DFT results

Q: What does r²SCAN give for monoclinic SrEuNI (C2/m)?
A: The formation enthalpy is -1.34 eV/atom.